formula  case  theory  remark  result
Si(nPr)Cl3 adsorbed on W(110), with half a layer of O in threefold hollows (2×1)  non-dissociative adsorption, θ = 0.88 nm⁻²  r2SCAN+rVV10  at best metastable, as a reacted form is lower in r2SCAN+rVV10  E_def(surface) 0.01 eV; deformation energy of the adsorbate 0.03 eV; interaction energy between the distorted adsorbate and distorted surface -0.82 eV; nonlocal dispersion contribution to the adsorption energy -0.59 eV
MeOH adsorbed on α-quartz SiO2(0001) with 9.7 geminal silanols per nm²  coverage 0.70 per nm², intact  r2SCAN+rVV10  -  E_def(surface) 0.30 eV; deformation energy of the adsorbate 0.01 eV; interaction energy between the distorted adsorbate and distorted surface -0.96 eV; nonlocal dispersion contribution to the adsorption energy -0.14 eV; ΔZPE of adsorption 0.07 eV; highest harmonic wavenumber of the adsorbate 3494 1/cm
tricarbonyl(2,3-dimethylbutadiene)ruthenium adsorbed on TiN(111), with a full layer of NH in the places of the next N  non-dissociative adsorption, θ = 1.08 nm⁻²  r2SCAN+rVV10  an idealized termination  E_def(surface) 0.03 eV; deformation energy of the adsorbate 0.01 eV; interaction energy between the distorted adsorbate and distorted surface -0.67 eV; nonlocal dispersion contribution to the adsorption energy -0.52 eV
SnCl4 on an isolated monolayer of MoS2  non-dissociative adsorption, θ = 0.72 nm⁻²  r2SCAN+rVV10  -  E_def(surface) 0.00 eV; deformation energy of the adsorbate 0.00 eV; interaction energy between the distorted adsorbate and distorted surface -0.42 eV; nonlocal dispersion contribution to the adsorption energy -0.33 eV; ΔZPE of adsorption 0.01 eV; highest harmonic wavenumber of the adsorbate 397 1/cm
SiH2Cl2 on an a-Al2O3 slab with a surface density of 7.2 F per nm²  non-dissociative adsorption, θ = 0.90 nm⁻²  r2SCAN+rVV10  one small patch, and a learned potential made the glass; the surface is metastable, as it has a lower form  E_def(surface) 0.20 eV; deformation energy of the adsorbate 0.12 eV; interaction energy between the distorted adsorbate and distorted surface -1.05 eV; nonlocal dispersion contribution to the adsorption energy -0.23 eV; ΔZPE of adsorption 0.03 eV; highest harmonic wavenumber of the adsorbate 2357 1/cm
butanal adsorbed on hydroxylated monoclinic ZrO2(-111), with 4.5 bridging OH per nm²  coverage 0.75 per nm², intact  r2SCAN+rVV10  a bond of the surface opens  E_def(surface) 1.63 eV; deformation energy of the adsorbate 1.64 eV; interaction energy between the distorted adsorbate and distorted surface -4.67 eV; nonlocal dispersion contribution to the adsorption energy -0.30 eV
HI adsorbed on Si(100)-(2×1), with one OH and one H on each dimer, and every OH on the same side of the row  coverage 0.85 per nm², intact  r2SCAN+rVV10  at best metastable, as a reacted form is lower in r2SCAN+rVV10  E_def(surface) 0.05 eV; deformation energy of the adsorbate 0.00 eV; interaction energy between the distorted adsorbate and distorted surface -0.36 eV; nonlocal dispersion contribution to the adsorption energy -0.15 eV; ΔZPE of adsorption 0.04 eV; highest harmonic wavenumber of the adsorbate 2269 1/cm
SiMe3(NMe2) adsorbed on GaN(0001), with NH2 on three in four of the top Ga atoms and NH3 on the rest  non-dissociative adsorption, θ = 0.95 nm⁻²  r2SCAN+rVV10  the slab has an unscreened polarization field  E_def(surface) 0.03 eV; deformation energy of the adsorbate 0.04 eV; interaction energy between the distorted adsorbate and distorted surface -0.67 eV; nonlocal dispersion contribution to the adsorption energy -0.40 eV
HfCl4 on 1 ML H-capped Ge(111) (one H atop each top Ge)  non-dissociative adsorption, θ = 0.80 nm⁻²  r2SCAN+rVV10  -  E_def(surface) 0.03 eV; deformation energy of the adsorbate 0.11 eV; interaction energy between the distorted adsorbate and distorted surface -0.56 eV; nonlocal dispersion contribution to the adsorption energy -0.32 eV; ΔZPE of adsorption 0.01 eV; highest harmonic wavenumber of the adsorbate 386 1/cm
HCl on the bare copper (111) surface  non-dissociative adsorption, θ = 1.14 nm⁻²  r2SCAN+rVV10  -  E_def(surface) 0.01 eV; deformation energy of the adsorbate 0.00 eV; interaction energy between the distorted adsorbate and distorted surface -0.26 eV; nonlocal dispersion contribution to the adsorption energy -0.14 eV; ΔZPE of adsorption 0.01 eV; highest harmonic wavenumber of the adsorbate 2756 1/cm
β-Si3N4(0001) surface bearing 6.0 NH2 and 6.0 NH per nm², with adsorbed HfI4  non-dissociative adsorption, θ = 0.67 nm⁻²  r2SCAN+rVV10  -  E_def(surface) 0.75 eV; deformation energy of the adsorbate 2.00 eV; interaction energy between the distorted adsorbate and distorted surface -3.94 eV; nonlocal dispersion contribution to the adsorption energy -0.60 eV; ΔZPE of adsorption 0.01 eV; highest harmonic wavenumber of the adsorbate 192 1/cm
acetylacetone (enol) adsorbed on bare monoclinic HfO2(-111)  non-dissociative adsorption, θ = 0.76 nm⁻²  r2SCAN+rVV10  at best metastable, as a reacted form is lower in r2SCAN+rVV10  E_def(surface) 1.65 eV; deformation energy of the adsorbate 2.68 eV; interaction energy between the distorted adsorbate and distorted surface -6.51 eV; nonlocal dispersion contribution to the adsorption energy -0.65 eV